First-principles data

compound; case; method; min. nonbonded d(C···F), C in adsorbate, F in surface [Å]; largest adsorption-induced change in C-C bond length [Å]; largest C-H bond length change upon adsorption [Å]
C2H4 on fluorinated anatase TiO2(101) (5.2 terminal and 5.2 bridging F per nm²); 0.86 intact molecules per nm²; r2SCAN+rVV10; 3.04; 0.001; 0.001